| Formula | Symmetry | System | Theory | Remark | Result |
|---|---|---|---|---|---|
| α-quartz silicon dioxide | - | nearest-neighbor B$_\text{Si}$–Mg$_\text{Si}$ pair, defect charge of -1 | DFT-r2SCAN | - | Bader charge of O (one atom 3.0 Å from the defect's centre) -1.59 e; Bader charge of Si (one atom 3.1 Å from the defect's centre) 3.25 e; Bader charge of O (one atom 3.1 Å from the defect's centre) -1.61 e; Bader charge of Si (one atom 3.5 Å from the defect's centre) 3.24 e; Bader charge of O (one atom 3.6 Å from the defect's centre) -1.61 e; Bader charge of Si (one atom 3.6 Å from the defect's centre) 3.23 e |
| α-Al2O3 | R-3c | Ga on Al's site next to Si on Al's site, charge -1, atom: O with 1 Si at 1.79 Å and 2 Al at 1.82 to 1.86 Å, 1.8 Å from the defect | DFT-r2SCAN | - | Bader charge of O (ground state) -1.65 e; change in the Bader charge of O (from the perfect crystal) 0.03 e |
| hydroxylated monoclinic HfO$_{2}$(-111) surface (2.3 terminal OH/nm², 2.3 bridging OH/nm²) | - | surface O atom (bonded to Hf, and to Zr of the adsorbate; accepting an H bond from O; level with the adsorbate-free surface's top heavy atom) beside the adsorbed product of the step O-Zr(NMe2)3* + H2O → O-Zr(NMe2)2(OH)* + HNMe2 (earlier: Zr(NMe2)4 binds at O-H and loses NMe2 as HNMe2), surface concentration Γ = 0.76 nm⁻² | r²SCAN on r²SCAN+rVV10 geometries | the product may have lower forms | Bader charge of O (ground state) -1.25 e; Bader charge of O (with the core hole, counting its charge) -0.76 e |
| monoclinic zirconium dioxide | P2$_{1}$/c, #14 | nearest-neighbor Cl$_\text{O}$–La$_\text{Zr}$ pair, charge +2, on the O site with 3 Zr at 2.05 to 2.16 Å, atom: O with 1 Cl at 1.81 Å, 2 Zr at 2.20 to 2.27 Å and 1 La at 2.43 Å, 1.8 Å from the defect | DFT-r2SCAN | - | Bader charge of O (ground state) -0.99 e; change in the Bader charge of O (from the perfect crystal) 0.31 e |